crystal	system	functional	remark	result
clean Co(0001) surface	surface Co atom (bonded to 9 Co, and to Mo of the adsorbate; 0.2 Å below the adsorbate-free surface's top heavy atom) beside reacted MoCl5 (split into Cl4Mo (on Co) and Cl (on Co)), surface coverage 1.19 nm⁻²	r2SCAN on r2SCAN+rVV10 geometries	other products may be lower	ground-state Bader charge of Co -0.28 e; final-state Bader charge of Co, including the core-hole charge -0.32 e; ground-state spin moment on the cobalt atom 1.43 μ_B; Co atomic spin moment (core-hole state) 0.37 μ_B
clean Si-Co-Si trilayer-terminated CoSi2(111)	surface Co atom (bonded to 7 Si, and to Al of the adsorbate; 0.6 Å below the adsorbate-free surface's top heavy atom; one of 3 alike) beside reacted AlMe3 (split into CH3Al (on Co and Si) and 2 × CH3 (on Si)), surface coverage 0.91 nm⁻²	r2SCAN on r2SCAN+rVV10 geometries	other products may be lower	ground-state Bader charge of Co -1.11 e; final-state Bader charge of Co, including the core-hole charge -0.80 e; max–min spread in initial-state Co 2p3/2 chemical shifts among like atoms 0.12 eV